Computed values

Task: estimate the HSE06 result for Cs4AgAuSb2 in C2/m.
Answer: calculated bandgap 1.67 eV

Task: estimate the r2SCAN+U result for BiMo2F11 in Ibam.
Answer: Mo quadrupolar coupling constant CQ (absolute value) 7.01 MHz and highest nuclear quadrupole resonance frequency of molybdenum 1.93 MHz

Task: estimate the r2SCAN result for Ir2Pt in Immm.
Answer: closest Ir–Ir contact distance 2.71 Å and Ir–Pt nearest-neighbor distance 2.71 Å

Task: estimate the r2SCAN result for La2ZnIrO6 in R-3.
Answer: elastic constant C11 264 GPa, elastic constant C12 159 GPa, elastic constant C13 122 GPa, elastic constant C33 222 GPa, elastic constant C44 59.8 GPa and elastic constant C14 -3.0 GPa